First-principles data

Crystal  Symmetry  System  Method  Remark  Substitution energy [eV]
BaCaZnBi2  Cmc21  Ge substituting for Bi (8-fold site), 1 in 12  SG4  -  0.6
Ba<sub>2</sub>ScBiO<sub>6</sub>  R-3  oxygen-site chlorine, 1 in 18  SevenNet-l3i5+D3(BJ) (machine-learned potential)  -  1.4
Cs<sub>2</sub>TeI<sub>4</sub>  I4/mmm  tellurium-site antimony, 1 in 4  optB88-vdW  doubtful: it includes the strain energy of another functional's geometry  0.0
ordered Sn<sub>0.5</sub>Ge<sub>0.5</sub>Te  Cm  tin-site antimony (site 3 of 4), 1 in 12  GGA-PBEsol  -  0.9
Nb2Fe3Co  R-3m  Pd substituting for Co, 1 in 4  r2SCAN+rVV10  -  0.4
In<sub>6</sub>NP<sub>5</sub>  P3m1  nitrogen-site silicon, 1 in 4  MS1  doubtful: it includes the strain energy of another functional's geometry  -0.1
Ag<sub>2</sub>GeSiTe<sub>4</sub>  Fmm2  germanium-site gallium, 1 in 4  MACE-MPA-0 (machine-learned potential)  -  -0.6
Pd<sub>12</sub>Au<sub>3</sub>Bi  P4/mmm  palladium-site lithium (site 3 of 5), 1 in 24  PET-OMat-S (machine-learned potential)  -  -1.1
chalcopyrite-type zinc germanium diphosphide  -  germanium-site niobium, 1 in 8  r²SCAN  -  0.5
diarsenic tritelluride  P-1  arsenic-site sulfur, 1 in 14  LDA  doubtful: it includes the strain energy of another functional's geometry  1.0
La<sub>2</sub>Ir<sub>4</sub>RhGe<sub>3</sub>  C222  iridium-site iron (site 1 of 3), 1 in 12  MACE-MPA-0 (machine-learned potential)  -  1.1
ZrTa<sub>2</sub>AlC<sub>2</sub>  P6<sub>3</sub>/mmc  zirconium-site hafnium, 1 in 8  PET-OMat-S (machine-learned potential)  -  -0.1
HgZn<sub>5</sub>S<sub>4</sub>Te<sub>2</sub>  R3  sulfur-site phosphorus (site 1 of 2), 1 in 8  MACE-MPA-0 (machine-learned potential)  -  1.2
Ca<sub>4</sub>MgIn<sub>3</sub>  R-3m  indium-site silicon (14-fold site), 1 in 12  r2SCAN+D3(BJ)  -  0.5
WPt6In  P4/mmm  Sn substituting for In, 1 in 4  HSE  -  0.6
ordered Fe<sub>3</sub>Sn<sub>0.5</sub>Si<sub>0.5</sub>  P4/mmm  tin-site antimony, 1 in 4  GGA-PBEsol  -  0.0
CaNi<sub>2</sub>SiAs  I4mm  arsenic-site gallium, 1 in 5  HSE  -  0.8
La5Pb3C  P63/mcm  P substituting for C, 1 in 4  GGA-PBEsol  -  -3.0
cubic perovskite strontium ferrate(IV)  -  oxygen-site phosphorus, 1 in 24  HSE  doubtful: it includes the strain energy of another functional's geometry  -1.4
kagome-staircase nickel orthovanadate  -  nickel-site iron (site 2 of 2), 1 in 6  HSE  -  -0.2
CuInCrS4  Imma  Ag substituting for Cu, 1 in 4  r2SCAN+rVV10  -  0.6
2H-tungsten(IV) sulfide  P6<sub>3</sub>/mmc  tungsten-site lead, 1 in 8  mBEEF  doubtful: it includes the strain energy of another functional's geometry  6.9
ordered Cd<sub>0.25</sub>Zn<sub>0.75</sub>O  P2<sub>1</sub>  oxygen-site fluorine (site 1 of 4), 1 in 16  HSE  doubtful: it includes the strain energy of another functional's geometry  -0.2
Cu<sub>2</sub>NiZnTe<sub>4</sub>  I-42m  tellurium-site selenium, 1 in 16  HSE  -  -0.3
La<sub>2</sub>Ni<sub>3</sub>ZnSi<sub>4</sub>  C222  nickel-site cobalt (5-fold site), 1 in 9  r²SCAN  -  0.5
ordered Mg<sub>1.5</sub>Zn<sub>0.5</sub>Au  P4/mmm  gold-site platinum, 1 in 16  HSE  -  -0.8
Pt3In2  P63/mmc  Rh substituting for Pt, 1 in 24  r2SCAN+rVV10  doubtful  0.5
caesium nitrite  P3<sub>1</sub>21  cesium-site rubidium, 1 in 9  r²SCAN  -  0.1
Y<sub>2</sub>RhNi<sub>3</sub>Ga<sub>4</sub>  C222  nickel-site iron (4-fold site), 1 in 9  LDA  doubtful: it includes the strain energy of another functional's geometry  0.9
ordered Cd<sub>0.75</sub>Hg<sub>0.25</sub>Se  Pmn2<sub>1</sub>  mercury-site thallium, 1 in 4  PET-MAD-S 1.6 (machine-learned potential)  -  0.1
TbCu4In  F-43m  Zn substituting for Cu, 1 in 16  SevenNet-l3i5 (machine-learned potential)  -  0.0
ordered ScSe<sub>0.2</sub>S<sub>0.8</sub>  R-3m  selenium-site tellurium, 1 in 4  PET-MAD-S 1.6 (machine-learned potential)  -  1.3